DFT results

Q: What does r2SCAN give for PbHf₂O₆ (Pbcn, no. 60)?
A: The magnetic moment is 0.00 μB per atom.

Q: What does r2SCAN give for Y₃TaO₇ (C222₁, no. 20)?
A: The magnetic moment is 0.00 μB per atom.

Q: What does PBEsol give for ZrMoAl6 (P4/mmm)?
A: The magnetic moment is 0.00 μB per atom.

Q: What does r2SCAN give for ZnInNS (Pca21)?
A: The magnetic moment is 0.00 μB per atom.

Q: What does r2SCAN give for V5CuB6 (Amm2)?
A: The magnetic moment is 0.00 μB per atom.

Q: What does r2SCAN give for CsPaN₂ (I4̄2d, no. 122)?
A: The magnetic moment is 0.00 μB per atom.

Q: What does r²SCAN+rVV10 give for LaSc₂₆Bi₁₃ (P4mm, no. 99) (remark: the magnetic order is undecided)?
A: The magnetic moment is 0.11 μB per atom.

Task: estimate the r2SCAN result for Li₂ZnBe₃B₂O₈ (P4̄, no. 81).
Answer: magnetic moment 0.00 μB per atom

Task: estimate the B3LYP result for Y₂O₂(O₂) (P3₁21, no. 152).
Answer: magnetic moment 0.00 μB per atom

Task: estimate the r2SCAN result for CF-type CaAl₂O₄.
Answer: magnetic moment 0.00 μB per atom

Q: What does r2SCAN give for BiMg₉In₁₅Sn₇N₃₂ (Cm, no. 8)?
A: The magnetic moment is 0.00 μB per atom.

Q: What does PBEsol give for Sc2Hf4Ta3 (P63/mcm)?
A: The magnetic moment is 0.00 μB per atom.

Q: What does r2SCAN give for ScAlO3 (P63/mmc)?
A: The magnetic moment is 0.00 μB per atom.

Q: What does r2SCAN give for Ba2PbTiO6 (Fm-3m)?
A: The magnetic moment is 0.00 μB per atom.

Task: estimate the PBEsol result for Th₃GeO₄ (P4/mmm, no. 123).
Answer: magnetic moment 0.00 μB per atom

Q: What does r2SCAN give for NaLiSi₄N₆ (P3₁, no. 144)?
A: The magnetic moment is 0.00 μB per atom.

Q: What does r²SCAN+rVV10 give for NaSc6Bi3 (P4mm) (remark: the magnetic order is undecided)?
A: The magnetic moment is 0.00 μB per atom.

Task: estimate the PBEsol result for antiperovskite Ca3SnO (Pm-3m).
Answer: magnetic moment 0.00 μB per atom

Q: What does r²SCANh give for Rb₂K₂Ge₈Si (I4mm, no. 107)?
A: The magnetic moment is 0.00 μB per atom.

Task: estimate the r2SCAN result for Mn3Fe3Co2Ni4 (P4/mmm).
Answer: magnetic moment 2.31 μB per atom

Q: What does r2SCAN give for Zr3NbO (Pm-3m)?
A: The magnetic moment is 0.00 μB per atom.

Task: estimate the r2SCAN result for Co3Si6H (P-3m1).
Answer: magnetic moment 0.00 μB per atom

Task: estimate the r2SCAN result for ScHfIrZn (F4̄3m, no. 216).
Answer: magnetic moment 0.00 μB per atom

Q: What does r2SCAN give for Ta₈CoSi₃ (P422, no. 89) (remark: the magnetic order is undecided)?
A: The magnetic moment is 0.00 μB per atom.

Task: estimate the r2SCAN result for LuTc₂SiC (Cmcm, no. 63).
Answer: magnetic moment 0.00 μB per atom

Q: What does r2SCAN give for Hf₅ZnB₈ (R3̄m, no. 166)?
A: The magnetic moment is 0.00 μB per atom.

Task: estimate the r2SCAN result for CaCdZrTiO₆ (P4₂, no. 77).
Answer: magnetic moment 0.00 μB per atom

Task: estimate the r²SCAN+rVV10 result for ordered Hg₀.₅Cd₀.₅S (I4̄2d, no. 122).
Answer: magnetic moment 0.00 μB per atom

Q: What does r2SCAN give for ErCo₂B₂ (I4/mmm, no. 139) (remark: 4f moments left out)?
A: The magnetic moment is 0.00 μB per atom.

Q: What does r2SCAN give for LaBN₂ (P1̄, no. 2)?
A: The magnetic moment is 0.00 μB per atom.

Q: What does r2SCAN give for Nb₈AuIn (P4mm, no. 99)?
A: The magnetic moment is 0.00 μB per atom.

Q: What does r2SCAN give for ScZrTiOs₃ (P3m1, no. 156)?
A: The magnetic moment is 0.00 μB per atom.